Computed values

We ran r²SCAN on the (11-24) surface of YRh3 (P63/mmc) and found that its work function is 4.09 eV.

When the Ni<sub>2</sub>Si<sub>3</sub>Zr<sub>3</sub> (130) surface (Cmcm) (spin polarisation off) is calculated with r²SCAN, the work function is 4.13 eV.

We ran PBEsol on the (331) surface of Ti2ReAl (Fm-3m) and found that its work function is 4.25 eV.

When the Ga<sub>3</sub>Pt<sub>5</sub> (130) surface (Cmmm) is calculated with r²SCAN, the work function is 4.65 eV.

We ran r²SCAN+rVV10 on the ordered AcSb<sub>0.5</sub>P<sub>0.5</sub> (10-12) surface (P6<sub>3</sub>/mmc) and found that its work function is 2.57 eV.

When the AlN<sub>3</sub>Sc<sub>4</sub> (109) surface (Pmmn) is calculated with r²SCAN, the work function is 3.02 eV.

We ran r²SCAN on the scandium digermanide (010) surface (Cmcm) and found that its work function is 4.89 eV.

When the OSi<sub>3</sub>Ti<sub>3</sub>W<sub>2</sub> (10-12) surface (P6<sub>3</sub>/mcm) is calculated with r²SCAN, the work function is 4.46 eV.

When the Hf<sub>3</sub>Pt (321) surface (Pm-3n) is calculated with r²SCAN, the work function is 3.61 eV.

We ran PBEsol on the CoNb<sub>2</sub>OsSn<sub>2</sub> (100) surface (I-42d) (spin polarisation off) and found that its work function is 3.99 eV.

We ran r²SCAN on the Hf<sub>2</sub>N<sub>3</sub>Ra (0001) surface (P-3m1) and found that its work function is 2.77 eV.

We ran r²SCAN on the Si<sub>2</sub>Ti<sub>3</sub> (221) surface (P4/mbm) and found that its work function is 4.23 eV.